C-doped Σ5 (310)[001] symmetric tilt grain boundary in bcc Mo, solute concentration per unit boundary area: 1.27 nm⁻²; RPBE (remark: the same calculation in r2SCAN missed its lab check); E_seg at the most stable site (reference: most stable site in bulk Mo, negative = bound): -2.08 eV